YPd₂Au₈ in C2/m | WC | N(E) within ~0.4 eV of E_F 0.391 states/eV per atom